First-principles data

platinum ditelluride (PtTe$_{2}$) (Pnnm, orthorhombic)
functional: r2SCAN
lowest optical phonon at the zone centre (negative if imaginary): 34.91 cm⁻¹